DFT results

According to r²SCAN, trigonal BaMgNa₂V₂O₈ (P3̄) (remark: doubtful) has a harmonic average of the effective mass of holes over crystal directions of 5.803 m_0.
According to GGA-PBEsol, trigonal Mg₂HgZn₃Te₆ (P3m1) has a harmonic average of the effective mass of holes over crystal directions of 0.202 m_0, a Hill-averaged shear modulus GH of 16.32 GPa, a Young's modulus E in the Hill approximation of 43.46 GPa, a C11 of 65.84 GPa and a C12 of 32.70 GPa.
At the PET-MAD-S 1.6 (machine-learned potential) level, tetragonal AgZr₃ (I4/mmm) (same cell size and shape as MgZr₃) (remark: without LO-TO splitting) shows a highest Γ-point phonon frequency of 179 cm^-1.
At the r²SCAN level, tetragonal Sc₃ZrCu₂ (P4/mmm) ((001)-plane biaxial strain: +1.2%) shows a (001) out-of-plane strain of -1.074 %.